When the gas-phase reaction GeH3(nPr) → GeH2 + C3H8 is calculated with ωB97M(2)//PBE0-D3(BJ) (remark: not checked against measurements), the reaction enthalpy at 298 K is 137.0 kJ/mol.
We ran ωB97M-V//ωB97X-D3(BJ) on the gas-phase ligand exchange Sc(MeCp)3 + AlH3 → ScH(MeCp)2 + AlH2(MeCp) (remark: not checked against measurements) and found that its reaction enthalpy at 298 K is 21.0 kJ/mol, its Gibbs energy of reaction at 100 °C and 1 bar is -2.4 kJ/mol, its Gibbs energy of reaction at 200 °C and 1 bar is -9.1 kJ/mol, its Gibbs energy of reaction at 300 °C and 1 bar is -15.8 kJ/mol and its Gibbs energy of reaction at 400 °C and 1 bar is -22.6 kJ/mol.
We ran ωB97M-V//PBE0-D3(BJ) on the gas-phase reaction Al(CH3CH(CH3)O)I2 → AlI2 + CH3CH(CH3)O (remark: not checked against measurements) and found that its reaction enthalpy at 298 K is 463.1 kJ/mol.
We ran ωB97M(2)//PBE0-D3(BJ) on the gas-phase reaction AlH3(N(CH3)3) → AlH2(N(CH3)3) + H (remark: not checked against measurements) and found that its reaction enthalpy at 298 K is 373.2 kJ/mol.
We ran optB88-vdW//PBE0-D3(BJ) on the gas-phase reaction Ru(cymene)(chd) → Ru(cyclo[C(CH3)CHCHC(CHCH3)CHCH])(chd) + CH3 (chd: 1,3-cyclohexadiene, cymene: p-cymene) (remark: not checked against measurements) and found that its reaction enthalpy at 298 K is 301.6 kJ/mol.
We ran r2SCAN-D4//PBE0-D3(BJ) on the gas-phase reaction Zn(OEt)2 + HF → ZnF(OEt) + EtOH (remark: not checked against measurements) and found that its reaction enthalpy at 298 K is -31.7 kJ/mol.
We ran r2SCAN-D4//ωB97X-D3(BJ) on the gas-phase reaction Ru(chd)(CO)2 + Si(OH)(NH2)3 → RuH(OSi(NH2)3)(chd)(CO)2 (second reactant: a molecular model of a silanol on nitride; surface modeled: silicon nitride; chd: 1,3-cyclohexadiene) (remark: not checked against measurements; the new group bends back onto the metal, which a surface may not allow) and found that its reaction enthalpy at 298 K is -53.5 kJ/mol.
We ran optB88-vdW//PBE0-D3(BJ) on the gas-phase reaction cyclo[CH2CH2CH2CH2CH2CH2CHCH] → cyclo[CH2CH2CH2CHCH2CH2CHCH] + H (remark: not checked against measurements) and found that its reaction enthalpy at 298 K is 374.5 kJ/mol.
When the gas-phase reaction Zn(C2H5)I → Zn(C2H5) + I is calculated with r2SCAN+rVV10//PBE0-D3(BJ) (remark: not checked against measurements), the reaction enthalpy at 298 K is 328.2 kJ/mol.
When the gas-phase reaction SiH2Br2 → SiHBr2 + H is calculated with ωB97M-V//PBE0-D3(BJ) in PySCF (remark: not checked against measurements), the reaction enthalpy at 298 K is 377.6 kJ/mol.
When the gas-phase reaction MoF6 + Si(OH)(NH2)3 → Mo(OSi(NH2)3)F5 + HF (second reactant: a molecular model of a silanol on nitride; surface modeled: silicon nitride) is calculated with PBE0-D3(BJ)//ωB97X-D3(BJ) (remark: not checked against measurements), the reaction enthalpy at 298 K is -44.1 kJ/mol.
When the vapor-phase conversion of HfF4 and CH3 into HfF3 and CH3F by an abstraction mechanism is calculated with r2SCAN-D4//ωB97X-D3(BJ) (remark: the same calculation in ωB97M-V missed its lab check on transition metals' reaction enthalpies; strong spin-orbit coupling is left out), the reaction enthalpy at 298 K is 211.0 kJ/mol.
When the protonolysis reaction TiCl4(g) + CH3OH(g) → Ti(CH3O)Cl3(g) + HCl(g) is calculated with CCSD(T)//ωB97X-D3(BJ) (remark: the same calculation in ωB97M-V missed its lab check on transition metals' reaction enthalpies), the reaction enthalpy at 298 K is -20.0 kJ/mol.
We ran r2SCAN-D4//ωB97X-D3(BJ) on the gas-phase ligand exchange Ni(CH2CHCH2)Cp + Al(CH3)2Cl → NiCpCl + Al(CH2CHCH2)(CH3)2 (remark: not checked against measurements) and found that its reaction enthalpy at 298 K is 117.7 kJ/mol.
We ran PBE0-D3(BJ)//ωB97X-D3(BJ) on the gas-phase silylation CuI + Si2H6 → Cu(SiH3) + SiH3I (remark: not checked against measurements) and found that its reaction enthalpy at 298 K is 28.6 kJ/mol.
We ran ωB97M-V//PBE0-D3(BJ) on the gas-phase reaction CH3NCO → CH3 + NCO (remark: not checked against measurements) and found that its reaction enthalpy at 298 K is 379.0 kJ/mol.
When the gas-phase reaction Ga(OMe)3 + H2O → Ga(OH)(OMe)2 + MeOH is calculated with PBE0-D3(BJ) (remark: not checked against measurements), the reaction enthalpy at 298 K is -3.7 kJ/mol and the reaction entropy at 298 K and 1 bar is 16 J/(mol K).
We ran PW6B95-D3(BJ)//ωB97X-D3(BJ) on the gas-phase protolysis Ru(C2H5)Cp(CO)2 + CH3CH(CH3)OH → Ru(CH3CH(CH3)O)Cp(CO)2 + C2H6 (remark: the same calculation in ωB97M-V missed its lab check on transition metals' reaction enthalpies) and found that its reaction enthalpy at 298 K is 7.4 kJ/mol.
When the gas-phase reaction Pt(MeCp)(CH3)3 → Pt(MeCp)(CH2)(CH3) + CH4 is calculated with RPBE//PBE0-D3(BJ) (remark: not checked against measurements), the reaction enthalpy at 298 K is 38.6 kJ/mol.
When the gas-phase formation of MoH(O)2I and Al(CH3)2I from MoO2I2 and AlH(CH3)2 via ligand exchange is calculated with PW6B95-D3(BJ)//ωB97X-D3(BJ) (remark: not checked against measurements), the reaction enthalpy at 298 K is -22.3 kJ/mol.
When the gas-phase reaction AlBr3 → AlBr2 + Br is calculated with ωB97M(2)//PBE0-D3(BJ) (remark: not checked against measurements), the reaction enthalpy at 298 K is 407.5 kJ/mol.
When the gas-phase oxidative addition PtCl2(CO)2 + H2 → PtH2Cl2(CO)2 is calculated with ωB97M-V//ωB97X-D3(BJ) (remark: this method missed its lab check on transition metals' reaction enthalpies), the reaction enthalpy at 298 K is 69.8 kJ/mol, the Gibbs energy of reaction at 100 °C and 1 bar is 110.3 kJ/mol, the Gibbs energy of reaction at 200 °C and 1 bar is 121.8 kJ/mol, the Gibbs energy of reaction at 300 °C and 1 bar is 133.6 kJ/mol and the Gibbs energy of reaction at 400 °C and 1 bar is 145.5 kJ/mol.
We ran ωB97M-V//PBE0-D3(BJ) on the gas-phase reaction SeH(iPr) → Se + C3H8 (remark: not checked against measurements) and found that its reaction enthalpy at 298 K is 153.8 kJ/mol, its Gibbs energy of reaction at 298 K and 1 bar is 120 kJ/mol, its Gibbs energy of reaction at 500 K and 1 bar is 98 kJ/mol and its Gibbs energy of reaction at 700 K and 1 bar is 76 kJ/mol.
When the gas-phase reaction HfI4 + SiF(OH)(OSiH3)2 → Hf(OSiF(OSiH3)2)I3 + HI (second reactant: a molecular model of a silanol beside a fluoride; surface modeled: silica) is calculated with ωB97M-V//ωB97X-D3(BJ) (remark: not checked against measurements), the reaction enthalpy at 298 K is -38.5 kJ/mol, the Gibbs energy of reaction at 100 °C and 1 bar is -20.7 kJ/mol, the Gibbs energy of reaction at 200 °C and 1 bar is -16.0 kJ/mol, the Gibbs energy of reaction at 300 °C and 1 bar is -11.5 kJ/mol and the Gibbs energy of reaction at 400 °C and 1 bar is -7.1 kJ/mol.